Calculated properties

In3Se4 [C2/m, monoclinic], (110) face, film 11.4 angstroms in thickness
functional: LDA
density of states within about 0.2 eV of the Fermi level: 0.249 states/eV per atom

Ta5Nb4Pt, thin film exposing the (110) face, approximately 9 Å thick, {110} in cubic notation
functional: BEEF-vdW
density of states within about 0.2 eV of the Fermi level: 1.053 states/eV per atom

RuNi4 [Immm]
functional: r2SCAN-L
density of states within about 0.2 eV of the Fermi level: 1.568 states/eV per atom

Ru2Co2NiAl5 [Amm2, orthorhombic]
functional: HSE12s
density of states within about 0.2 eV of the Fermi level: 0.258 states/eV per atom
spin polarisation near the Fermi level: 0.51 %
largest spin moment on one atom: 1.720 μB

BaMg2Ga6 [Immm, orthorhombic], (100) face, film 4.3 angstroms in thickness
functional: AM05
density of states within about 0.2 eV of the Fermi level: 0.304 states/eV per atom

BaZn2Sb2 [P4/nmm, tetragonal], (100) face, film 7.6 angstroms in thickness
functional: BEEF-vdW
density of states within about 0.2 eV of the Fermi level: 0.487 states/eV per atom

HfMo2Ga2 [P4/mbm, tetragonal], (100) face, film 10.3 angstroms in thickness
functional: r2SCAN
density of states within about 0.2 eV of the Fermi level: 0.651 states/eV per atom

AgCu3In [P-1, triclinic], (001) face, film 18.2 angstroms in thickness
functional: r2SCAN
density of states within about 0.2 eV of the Fermi level: 0.309 states/eV per atom